Calculated properties

(110)-oriented V<sub>2</sub>WFe surface in Fm-3m, 8.3 Å slab | DFT-HSE06 | work function: 4.8 eV
(001)-oriented ScNiGa<sub>2</sub> surface in Cmcm, 12.8 Å slab | DFT-r2SCAN | work function: 4.3 eV
Cr2WMoN4 in P-6m2, (11-20) surface, 4.2 Å film | HSEsol | work function: 4.1 eV
Hf5Ru4Co in P4/mmm, (110) surface, 9.1 Å film | DFT-HSE06 | work function: 4.4 eV
(10-10)-oriented HfRhGe surface in P-62m, 22.7 Å slab | MS-B86bl | work function: 3.8 eV
Hf5In3, (110) film, about 11 Å thick ({100} on the underlying cubic axes), with Ga for the outermost In | WC | work function: 3.5 eV
(110)-oriented V<sub>4</sub>Cr<sub>5</sub> surface in I4/mmm, 12.2 Å slab | DFT-HSE06 | work function: 4.9 eV
Fe4Pt4Ni in I4/mmm, (100) surface, 8.1 Å film | DFT-r2SCAN | work function: 4.7 eV
YRhZn, (10-10) film, about 12 Å thick (on the ordered crystal's own axes), with Ir for the outermost Rh | optB88-vdW | work function: 3.4 eV
(110)-oriented Ca<sub>2</sub>LaCu surface in P4mm, 7.6 Å slab | DFT (LDA) | work function: 2.9 eV
(10-11)-oriented Co<sub>2</sub>Al<sub>3</sub> surface in R-3m, 4.7 Å slab | DFT-r2SCAN | work function: 4.1 eV
(110)-oriented NiAu<sub>4</sub>Zn<sub>3</sub> surface in P4/mmm, 6.6 Å slab | DFT-HSE06 | work function: 4.7 eV
(11-20)-oriented TaVMoC<sub>2</sub> surface in R3m, 7.6 Å slab | DFT-HSE06 | work function: 3.8 eV
(100)-oriented Zr<sub>2</sub>AuAg surface in I4/mmm, 6.3 Å slab | DFT-HSE06 | work function: 3.8 eV
(101)-oriented Ni<sub>4</sub>CuAl<sub>5</sub> surface in P4/mmm, 8.5 Å slab | DFT-PBEsol | work function: 4.5 eV
(001)-oriented BaPdIn surface in P2<sub>1</sub>3, 10.7 Å slab | r2SCAN+SOC | work function: 3.1 eV
(100)-oriented TaNb<sub>2</sub>Ru<sub>5</sub> surface in Pbam, 8.1 Å slab | HISS | work function: 4.1 eV
(100)-oriented RuRhNi<sub>2</sub> surface in I-4m2, 7.2 Å slab | DFT-r2SCAN | work function: 5.0 eV
(101)-oriented YbPb surface in P4/mmm, 11.0 Å slab | DFT-PBEsol | work function: 3.7 eV
(11-20)-oriented CaSn<sub>2</sub> surface in R-3m, 6.6 Å slab | DFT-r2SCAN | work function: 3.8 eV
LaScPd2 in P4/mmm, (110) surface, 4.8 Å film | DFT-PBEsol | work function: 2.9 eV
(001)-oriented Zr<sub>2</sub>NiGe<sub>2</sub> surface in C2/m, 8.5 Å slab | DFT (LDA) | work function: 3.9 eV
(100)-oriented Ti<sub>2</sub>Ni<sub>2</sub>Ga surface in P4/mbm, 10.0 Å slab | DFT-PBEsol | work function: 3.8 eV
(110)-oriented RuCuAl<sub>2</sub> surface in Fm-3m, 4.2 Å slab | DFT-PBEsol | work function: 4.5 eV
(101)-oriented Ca<sub>4</sub>PtAu surface in P4/mmm, 4.0 Å slab | DFT-r2SCAN | work function: 2.6 eV
(010)-oriented Ca<sub>2</sub>Mg<sub>3</sub>Au<sub>2</sub>Ga surface in Cm, 4.4 Å slab | DFT-PBEsol | work function: 3.2 eV
Rh2ZnGe in P4/mmm, (110) surface, 8.5 Å film | DFT-HSE06 | work function: 4.7 eV
(11-20)-oriented AgCuZn<sub>2</sub> surface in R-3m, 6.9 Å slab | DFT-r2SCAN | work function: 4.3 eV
(001)-oriented SrBiAs surface in Cmcm, 10.8 Å slab | r2SCAN+D3(BJ)+SOC | work function: 3.4 eV
HfRhNiSn in F-43m, (110) surface, 4.5 Å film | DFT-HSE06 | work function: 4.0 eV
(110)-oriented RhCu<sub>5</sub> surface in P4/mmm, 11.0 Å slab | r2SCAN+SOC | work function: 4.7 eV
(110)-oriented YCuSi<sub>3</sub> surface in P2/m, 8.4 Å slab | HSEsol | work function: 4.0 eV